Crystal  Space group  System  Functional  Remark  Result
wurtzite AlN  P63mc  O on N's site next to Zn on Al's site, in its lowest form at each charge  HSE06  not checked against measurements  Ω$_{rel}$ at q = 0 2.8 Å^3; strain derivative of the formation energy in charge state 0 under tensile biaxial strain in the (001) plane -54 meV/%; strain derivative of the defect formation energy for uniaxial stress along [100] (tensile strain positive), charge state 0, minimum over defect orientations -23 meV/%; strain derivative of the defect formation energy for uniaxial stress along [100] (tensile strain positive), charge state 0, maximum over defect orientations -13 meV/%
Co  Fm-3m, No. 225  Co vacancy, in the lowest form on its migration path  PBEsol  the same calculation in RPBE missed its lab check  relaxation volume -3.4 Å^3
β-Si$_{3}$N$_{4}$  -  K in an interstitial position, in the lowest form on its migration path  PBEsol  not checked against measurements  V$_{rel}$ (q = +1, E$_{F}$ = VBM) 5.3 Å^3; trace of the relaxation volume tensor for q = +1, E$_{F}$ at the CBM 7.4 Å^3
diamond cubic Si  Fd-3m, No. 227  Zn in an interstitial position, in the lowest form on its migration path  r2SCAN  this method missed its lab check  V$_{rel}$ (q = +2, E$_{F}$ = VBM) 10.6 Å^3; trace of the relaxation volume tensor for q = +2, E$_{F}$ at the CBM 4.9 Å^3
body-centered cubic W  -  Sc substitutional  PBEsol  this method missed its lab check  relaxation volume 2.1 Å^3; dE_f/dε for biaxial strain in the (110) plane, tension positive -48 meV/%; strain derivative of the defect formation energy under uniaxial tension along [100] -18 meV/%
monoclinic HfO$_{2}$  -  vacant O site complexed with a W-for-Hf substitution, in its lowest form at each charge  HSE06  not checked against measurements  V$_{rel}$ (q = -1, E$_{F}$ = VBM) -0.3 Å^3; trace of the relaxation volume tensor for q = -1, E$_{F}$ at the CBM -0.3 Å^3
rutile GeO$_{2}$  -  Ru-for-Ge substitution, in its lowest form at each charge  HSE06  not checked against measurements  Ω$_{rel}$ at q = 0 3.8 Å^3
theta-CuAl2  I4/mcm  vacancy of Al  r2SCAN  not checked against measurements  relaxation volume -3.9 Å^3; dE_f/dε for biaxial strain in the (001) plane, tension positive 5 meV/%; strain derivative of the defect formation energy under uniaxial tension along [100] 2 meV/%
Rh  Fm-3m  Ru on Rh's site  RPBE  the same calculation in PBEsol missed its lab check  relaxation volume -0.4 Å^3; dE_f/dε for biaxial strain in the (111) plane, tension positive 8 meV/%; strain derivative of the defect formation energy under uniaxial tension along [100] 2 meV/%
4H-SiC  -  Sc-for-Si substitution, in its lowest form at each charge  r2SCAN  not checked against measurements  Ω$_{rel}$ at q = 0 9.3 Å^3; strain derivative of the formation energy in charge state 0 under tensile biaxial strain in the (001) plane -279 meV/%; strain derivative of the defect formation energy for uniaxial stress along [100] (tensile strain positive), charge state 0, minimum over defect orientations -120 meV/%; strain derivative of the defect formation energy for uniaxial stress along [100] (tensile strain positive), charge state 0, maximum over defect orientations -107 meV/%
hcp Ru  P6$_{3}$/mmc, No. 194  Ru vacancy  PBEsol  this method missed its lab check  relaxation volume -4.2 Å^3; dE_f/dε for biaxial strain in the (001) plane, tension positive 129 meV/%; strain derivative of the defect formation energy under uniaxial tension along [100] 47 meV/%
TaN  P-6m2, No. 187  O bound to the Ta vacancy, O next to 2 Ta and 4 N  r2SCAN  rough, from a coarse k-mesh  relaxation volume 2.6 Å^3